First-principles data

When ordered Sr₀.₅Ca₀.₅O [No. 123] is calculated with a thermal average over PBEsol's bands (fitted to HSE06's), the electron conductivity effective mass (HSE06) is 0.562 mₑ.
We ran a thermal average over PBEsol's bands (fitted to HSE06's, with spin-orbit coupling) on Cu2Al2Te3Se [Fmm2] (carriers: electrons) and found that its electron conductivity effective mass (HSE06) is 0.257 mₑ.
We ran a thermal average over PBEsol's bands (fitted to HSE06's) on BaSe₂ (barium selenide) [No. 15] (remark: not converged) and found that its electron conductivity effective mass (HSE06) is 0.309 mₑ.
We ran a thermal average over PBEsol's bands (fitted to HSE06's, with spin-orbit coupling) on BePtS2 [P42/mmc] (carriers: both) and found that its electron conductivity effective mass (HSE06) is 0.335 mₑ.
We ran a thermal average over PBEsol's bands (fitted to HSE06's) on BeP₂ (beryllium phosphide) [No. 4] (carriers: electrons) and found that its electron conductivity effective mass (HSE06) is 0.492 mₑ.
When c-N₄Zr₃ [No. 220] is calculated with a thermal average over PBEsol's bands (fitted to HSE06's, with spin-orbit coupling), the electron conductivity effective mass (HSE06) is 0.415 mₑ.
We ran a thermal average over PBEsol's bands (fitted to HSE06's, with spin-orbit coupling) on wurtzite AlSb [No. 186] (carriers: electrons) and found that its electron conductivity effective mass (HSE06) is 0.294 mₑ.
We ran a thermal average over PBEsol's bands (fitted to HSE06's) on BaZn₂P₂ (barium zinc phosphide) [No. 164] (carriers: electrons) and found that its electron conductivity effective mass (HSE06) is 0.455 mₑ.
When orthorhombic SeSn [No. 62] (carriers: electrons) is calculated with a thermal average over PBEsol's bands (fitted to HSE06's, with spin-orbit coupling), the electron conductivity effective mass (HSE06) is 0.260 mₑ.
When LiTaIrGa intermetallic [No. 216] (carriers: electrons) is calculated with a thermal average over PBEsol's bands (fitted to HSE06's, with spin-orbit coupling), the electron conductivity effective mass (HSE06) is 0.436 mₑ.
We ran a thermal average over PBEsol's bands (fitted to HSE06's, with spin-orbit coupling) on Rb₂Sn₂S₃ (rubidium tin sulfide) [No. 199] and found that its electron conductivity effective mass (HSE06) is 0.782 mₑ and its m*h,cond (HSE06 bands) is 0.494 mₑ.
We ran a thermal average over PBEsol's bands (fitted to HSE06's) on delafossite CuGaO₂ (carriers: electrons) and found that its electron conductivity effective mass (HSE06) is 0.479 mₑ.
We ran a thermal average over PBEsol's bands (fitted to HSE06's) on famatinite-type In₀.₂₅Ga₀.₇₅N (carriers: electrons) and found that its electron conductivity effective mass (HSE06) is 0.170 mₑ.
When LuBiO3 [R-3] (carriers: electrons) is calculated with a thermal average over PBEsol's bands (fitted to HSE06's, with spin-orbit coupling), the electron conductivity effective mass (HSE06) is 0.874 mₑ.
When zinc-blende BSb (carriers: both) is calculated with a thermal average over PBEsol's bands (fitted to HSE06's, with spin-orbit coupling), the electron conductivity effective mass (HSE06) is 0.331 mₑ and the m*h,cond (HSE06 bands) is 0.316 mₑ.
When CuAlS2 [P-42c] is calculated with a thermal average over PBEsol's bands (fitted to HSE06's), the electron conductivity effective mass (HSE06) is 0.269 mₑ.
We ran a thermal average over PBEsol's bands (fitted to HSE06's, with spin-orbit coupling) on AlCdCuTe₄Zn [No. 82] and found that its electron conductivity effective mass (HSE06) is 0.138 mₑ.
We ran a thermal average over PBEsol's bands (fitted to HSE06's) on CuZn₂AlSe₄ (copper zinc aluminum selenide) [No. 121] (carriers: electrons) and found that its electron conductivity effective mass (HSE06) is 0.158 mₑ.
We ran a thermal average over PBEsol's bands (fitted to HSE06's) on CdI2-type S₂Si (carriers: electrons) and found that its electron conductivity effective mass (HSE06) is 0.372 mₑ.
We ran a thermal average over PBEsol's bands (fitted to HSE06's, with spin-orbit coupling) on ordered In₀.₂₅Al₀.₇₅Sb [No. 215] and found that its electron conductivity effective mass (HSE06) is 0.309 mₑ.
We ran a thermal average over PBEsol's bands (fitted to HSE06's) on As₄Ga₂GeZn [No. 121] (carriers: both) and found that its electron conductivity effective mass (HSE06) is 0.095 mₑ.
When Mg₃O₆Te [No. 146] (carriers: electrons) is calculated with a thermal average over PBEsol's bands (fitted to HSE06's), the electron conductivity effective mass (HSE06) is 0.466 mₑ.
When ordered Mg₀.₅Hg₀.₅O [No. 166] (carriers: electrons) is calculated with a thermal average over PBEsol's bands (fitted to HSE06's, with spin-orbit coupling), the electron conductivity effective mass (HSE06) is 0.450 mₑ.
When CdI2-type HfS₂ (carriers: electrons) is calculated with a thermal average over PBEsol's bands (fitted to HSE06's), the electron conductivity effective mass (HSE06) is 0.630 mₑ.